Simulation summary

compound; symmetry; case; method; remark; result
HfSiO₄ (amorphous); -; reaction Si-O + H2 → Si-H + H-O of one molecule with one Si-O bond, attack on Si bonded to 4 O, cleaving one 1.6 Å bond to O that bridges 2 Si at 130°, site chosen for low product energy; r2SCAN+rVV10; "this method missed its lab check on reaction energies; a learned potential made the glass; the search is unsure in glasses with a metal; the attacked bond doesn't fully break"; reaction energy ΔE referenced to the isolated molecule and the bare glass, negative if favorable 0.20 eV
pristine TiN(100); -; reacted MeSO3H (split into CH3O2S (on Ti) and OH (on Ti)), 0.86 nm⁻² coverage; r2SCAN on r2SCAN+rVV10 geometries; other products may be lower; work function Φ of the adsorbate/substrate system 3.12 eV
Cu; Fm-3m; free-standing 1.24 nm thick (111) film, 6 atomic layers, 300 K, current along [1-21]; r²SCAN; not checked against measurements; "Sharvin conductance per unit width 18.0 G₀/nm; ballistic conductance per unit cross-sectional area 1.13 ×10¹⁵ S/m²; bulk-normalized ballistic conductance per area 0.999; ratio of electrical conductivity to that of the bulk for a common constant relaxation time 0.983"
gaseous V(NMe2)4; -; name: tetrakis(dimethylamido)vanadium; B2GP-PLYP-D3(BJ)//ωB97X-D3(BJ); "not checked against measurements; spin-contaminated"; vertical electron detachment energy of the anion 0.62 eV
the reaction SiH3N(CH3)2* → SiH2N(CH3)2* + H* on Si-terminated NiSi2(111); -; -; RPBE//rev-vdW-DF2; not checked against measurements; ΔrE for separately adsorbed species -0.47 eV
clean Cu₂O(111); -; ordered monolayer of the phosphonic acid C12H11O3P (R-PO(OH)2 → RPO3H* + H*, R = biphenyl-4-yl, H* on a surface anion), surface density 3.23 molecules per nm², 1 in each cell; BEEF-vdW on rev-vdW-DF2 geometries; "this kind of calculation missed its lab check; such changes were mostly too negative; a non-stoichiometric surface may be more stable; includes a rearrangement of the surface"; work function change upon coating (vacuum level shift, no band bending) -0.79 eV
amorphous In-Ga-Zn oxide (In:Ga:Zn = 10:1:1); -; "O atom (bonded to 3 In; to 4 In without the defect; 1.88 Å from the defect) at interstitial H (charge -1; as a hydroxyl; nearest metals In at 2.4 Å, In at 2.5 Å, In at 2.6 Å, In at 2.9 Å and In at 3.1 Å)"; HSE06 on r2SCAN geometries; "such values missed their lab check; a learned potential made the glass; it may ionize in a larger cell; metals trap two of the electrons, and in HSE06 such forms are almost never as stable as charge +1"; ¹⁷O NMR quadrupolar coupling parameter C_Q 1.94 MHz
(3 NH₂ + 1 NH₃) per 4 top Al atoms on AlN(0001); -; reaction N-H* + Ru(PhEt)(Et-chd) → N-Ru(PhEt)(Et-chd·H)* (Ru(PhEt)(Et-chd) = (1-ethyl-1,4-cyclohexadiene)(ethylbenzene)ruthenium), cell footprint 1.00 nm²; r2SCAN+rVV10; "this method missed its lab check on barriers; a lower path may exist; the polar slab has an unscreened field"; ETS relative to the separated reactants 1.83 eV
gaseous SiF(OMe); -; name: fluoro(methoxo)silicon; r2SCAN-D4//ωB97X-D3(BJ); not checked against measurements; "first vertical ionization energy 9.85 eV; adiabatic ionization potential 9.22 eV"
bond-breaking step HCOOH* → CHOH* + O* on oxygen-precovered molybdenum (110), 6.2 O nm⁻²; -; 1.12 nm² of surface per periodic cell; harmonic transition-state theory on rev-vdW-DF2; "this method missed its lab check on clean surfaces' barriers; the barrier may be too high, as the path starts above the reactants' lowest state"; common logarithm of the rate constant of the back reaction in s⁻¹ per site, at 300 °C and unit coverages 0.2
hydroxylated α-cristobalite SiO₂(101) with 4.9 single silanols per nm²; -; "reaction O-ZrCl3* + H2O + H2O → O-ZrCl2(OH)* + HCl + H2O (co-reactant's ligand exchange; following O-H* + ZrCl4 → O-ZrCl3* + HCl; the grafted Zr is bonded to one O and one OH of the surface), cell cross-section 1.63 nm² parallel to the surface"; transition-state theory on RPBE//r2SCAN+rVV10; "r2SCAN+rVV10 missed its lab check on barriers; the products lie above the transition state"; "common logarithm of the rate constant in s⁻¹ for the adsorbed reactant to cross the barrier at 100 °C 3.3; common logarithm of the rate constant in s⁻¹ for the adsorbed reactant to cross the barrier at 200 °C 5.6; common logarithm of the rate constant in s⁻¹ for the adsorbed reactant to cross the barrier at 300 °C 7.0; common logarithm of the rate constant in s⁻¹ for the adsorbed reactant to cross the barrier at 400 °C 8.1"
a-HfO₂ (6.7 F/nm²); -; "surface Hf atom (bonded to F and 5 O, and to O of the adsorbate; 3.3 Å below the adsorbate-free surface's top heavy atom) beside reacted acetic acid (split into C2H3O2 (on Hf) and H (on O)), 0.84 nm⁻² coverage"; HSE06 ΔSCF on r2SCAN+rVV10 geometries; "its lab check passed, but had no case like this; one small patch, and a learned potential made the glass; the surface is metastable, as it has a lower form; other products may be lower; less sure for a transition metal in a compound"; ΔBE(Hf 4f7/2) vs. the substrate peak 0.31 eV
bare Ru(0001); -; "Cl atom (in Cl2Si; bonded to Si, and to Ru of the surface) of reacted SiH2Cl2 (split into Cl2Si (on Ru) and 2 × H (on Ru)), coverage 0.99 per nm²"; RPBE ΔSCF on r2SCAN+rVV10 geometries; "not checked against measurements; other products may be lower"; Cl 2p3/2 binding energy shift relative to Cl bonded to Si in gas-phase SiH₂Cl₂ (work function of the adsorbate-free surface added) -2.64 eV
amorphous oxide of In and Ga in the atomic ratio 2:1; -; "O atom (bonded to 3 In and 1 Ga; 3.91 Å from the defect) at interstitial H (charge -1; as a hydroxyl; nearest metals In at 2.4 Å, In at 2.6 Å, In at 2.7 Å, In at 2.8 Å and Ga at 3.1 Å)"; HSE06 on r2SCAN geometries; "such values missed their lab check; a learned potential made the glass; metals trap two of the electrons, and in HSE06 such forms are almost never as stable as charge +1; the sign means little, as η is near 1"; ¹⁷O NMR quadrupolar coupling parameter C_Q -1.17 MHz
wurtzite AlN with In on 33.3% of the cation sites; -; (0001) film at -1% biaxial strain, one quasi-random Al32In16N48 cell, single domain; PBEsol; not checked against measurements; "piezoelectric tensor component e33 1.14 C m⁻²; piezoelectric tensor component e31 -0.67 C m⁻²; piezoelectric tensor component e15 -0.46 C m⁻²; e31,eff of a substrate-clamped thin film -1.02 C m⁻²"
amorphous oxide of In and Zn in the atomic ratio 2:1; -; "O atom (neighbours Zn at 1.96 Å (which has 4 O), In at 2.08 Å (5 O), In at 2.11 Å (5 O); 2.92 Å from the defect) at an O vacancy (charge +1; the missing O was bonded to 3 In; nearest metals In at 1.5 Å, In at 1.9 Å, In at 3.4 Å, Zn at 3.5 Å and In at 3.5 Å)"; LAK on r2SCAN geometries; "not checked against measurements; a learned potential made the glass; it may ionize in a larger cell; this form is never the stable one in HSE06"; "Fermi contact coupling A_iso of ¹⁷O -22.5 MHz; principal ¹⁷O hyperfine coupling constant of smallest magnitude -15.7 MHz; principal value of A(¹⁷O) with the second-largest magnitude -15.9 MHz; largest-magnitude principal value of the ¹⁷O hyperfine tensor -35.8 MHz"
Co atom dissolved interstitially in amorphous SiO₂; -; charge state +2, EF at midgap, averaged over the lowest-energy site of each cell; DD-PBE0 on r2SCAN geometries; "not checked against measurements; a learned potential made the glass"; solution energy with a gas-phase Co atom as reference -1.76 eV
gaseous ZnMe(iBu); -; -; PBE0-D3(BJ); -; "shortest center-to-ligand Zn-C distance 1.929 Å; longest zinc-carbon distance from centre to ligand 1.944 Å; intrinsic atomic orbital partial charge on the central zinc 1.15 e; q(Zn) of the central atom from Bader analysis 0.81 e"
gas-phase reaction Al(CH3CH(CH2)CH3)2(EtCp) → Al(CH3CH(CH2)CH3)2 + EtCp; -; -; rev-vdW-DF2//PBE0-D3(BJ); not checked against measurements; ΔHr(T = 298 K) 308.5 kJ/mol
amorphous InGaZnO4 of low density (4.75 g/cm³); -; In atom (bonded to 5 O at 2.07 to 2.24 Å), defect-free, quenched sample 1; r²SCAN; "such values missed their lab check, which had only other elements; a learned potential made the glass"; "C_Q(¹¹⁵In) -143 MHz; quadrupolar asymmetry parameter ηQ 0.50"
GaN; -; complex of a boron substitutional on gallium and a vacancy on the nitrogen sublattice, q = +1; r²SCAN; the vacancy's electrons may be shared out unevenly; "3-atom average of the N net atomic charge (Bader) at 2.0 Å from the defect center -1.83 e; 3-atom average of the Ga net atomic charge (Bader) at 2.6 Å from the defect center 1.21 e; 3-atom average of the N net atomic charge (Bader) at 3.3 Å from the defect center -1.59 e; 2-atom average of the N net atomic charge (Bader) at 3.4 Å from the defect center -1.59 e; 3-atom average of the Ga net atomic charge (Bader) at 3.8 Å from the defect center 1.61 e; net atomic charge from Bader analysis for one N atom 4.0 Å from the center of the defect -1.62 e"
gas-phase dissociative electron attachment e⁻ + SnCl2(NMe3) → SnCl(NMe3)⁻ (as loosely held pieces) + Cl; -; -; B2GP-PLYP-D3(BJ)//ωB97X-D3(BJ); not checked against measurements; thermochemical reaction threshold ΔE(0 K) 3.64 eV
gaseous Ru(CO)3(PMe3); -; name: tricarbonyl(trimethylphosphine)ruthenium; r2SCAN-D4//ωB97X-D3(BJ); not checked against measurements; "first vertical ionization energy 7.46 eV; adiabatic ionization potential 6.71 eV; EA (vertical) 0.81 eV; adiabatic EA 1.40 eV; vertical electron detachment energy of the anion 2.05 eV"
Ta on the Ti site at the 180° ferroelectric domain wall on the (100) plane in tetragonal BaTiO₃; -; epitaxially strained to SrTiO₃ (a and b fixed), charge state q = +1, defect at fractional coordinates (0.5, 0.5, 0.5) of the non-polar parent cell, one defect per 65 Å² of wall, planar wall motion; PBEsol on r2SCAN+rVV10 geometries; not checked against measurements; domain-wall propagation barrier in the absence of the defect, at equal wall area 0.307 eV